Simulation summary

short-circuited IrAl(001)/Zn0.67Mg0.33O(0001)/IrAl(001) capacitor with a wurtzite film and Al-terminated electrodes, 8 cation monolayers, ordered supercell with zigzag chains of the less abundant cation, CsCl-type IrAl strained to match the film in-plane, single-domain
functional: r2SCAN+rVV10
remark: not checked against measurements
average out-of-plane polar displacement of cations relative to anions in the bulk: 0.61 angstrom